Simulation summary

[PBEsol] FeGe2 [#136]: lowest zone-centre optic mode frequency (negative when imaginary) = 73.25 cm⁻¹
[PBEsol] CaInSSe [#160]: lowest zone-centre optic mode frequency (negative when imaginary) = 80.50 cm⁻¹
[r2SCAN] cubic O2Sn [#205]: lowest zone-centre optic mode frequency (negative when imaginary) = 110.0 cm⁻¹
[r2SCAN] In5N2P2Sb [#160]: lowest zone-centre optic mode frequency (negative when imaginary) = 25.30 cm⁻¹
[MACE-MPA-0+D3(BJ) (machine-learned potential)] Na7O6Ta [#146]: lowest zone-centre optic mode frequency (negative when imaginary) = 84.11 cm⁻¹
[r2SCAN] Rb4HClBr2 [P2/m], -2% uniaxial strain along [001]: lowest zone-centre optic mode frequency (negative when imaginary) = 33.93 cm⁻¹
[r2SCAN] AlB3GaSb5 [#160]: lowest zone-centre optic mode frequency (negative when imaginary) = 42.36 cm⁻¹
[r2SCAN] CdO5Zn4 [#160]: lowest zone-centre optic mode frequency (negative when imaginary) = 36.61 cm⁻¹